* In3P2As (I-4m2, No. 119), (100) in-plane biaxial strain of -0.8%: r2SCAN meta-GGA cell length c 17.76 Å, crystal density 5.053 g/cm3, average distance from each atom to its closest neighbor 2.566 Å, shortest As–neighbor distance in the first coordination shell 2.612 Å, longest As bond length in the first coordination shell 2.619 Å, relative change in the (100) interplanar spacing 0.565 %
* quartz-type BeF2 (P3_121, No. 152): DFT (PBEsol) cell length c 5.227 Å, crystal density 2.266 g/cm3, average distance from each atom to its closest neighbor 1.553 Å [measured: a = 4.75, c = 5.188 Å (quartz type); BeF2 (amorphous): density 1.986 g/cm³ (298 K)]
* PtCo2Ir (I-4m2, No. 119), (100) in-plane biaxial strain of -0.5%: DFT (PBEsol) cell length c 7.412 Å, crystal density 16.83 g/cm3, average distance from each atom to its closest neighbor 2.593 Å, shortest Pt–neighbor distance in the first coordination shell 2.593 Å, longest Pt bond length in the first coordination shell 2.611 Å, relative change in the (100) interplanar spacing 0.557 %
* YScInN3 (P3m1), +0.8% biaxial strain in the (10-10) plane: DFT (PBEsol) cell length c 8.013 Å, crystal density 6.283 g/cm3, average distance from each atom to its closest neighbor 2.301 Å, shortest In–neighbor distance in the first coordination shell 2.318 Å, longest In bond length in the first coordination shell 2.379 Å, relative change in the (10-10) interplanar spacing -0.483 %
* AgCo (R-3m): DFT (PBEsol) (remark: doubtful) cell length c 13.30 Å
* Nb3Zr2C2N3 (I4mm, No. 107), (100) in-plane biaxial strain of -1.5%: DFT (PBE) cell length c 22.42 Å, crystal density 7.691 g/cm3, average distance from each atom to its closest neighbor 2.205 Å, shortest C–neighbor distance in the first coordination shell 2.165 Å, longest C bond length in the first coordination shell 2.306 Å, relative change in the (100) interplanar spacing 1.177 %
* Pt2CsSe3 (R-3m, No. 166), (10-10) in-plane biaxial strain of +2%: DFT-LDA cell length c 20.90 Å, crystal density 7.591 g/cm3, average distance from each atom to its closest neighbor 2.620 Å, shortest Se–neighbor distance in the first coordination shell 2.433 Å, longest Se bond length in the first coordination shell 2.517 Å, relative change in the (10-10) interplanar spacing -1.206 %
* HgZnSeTe (R3m): DFT (PBE) (remark: doubtful) cell length c 21.45 Å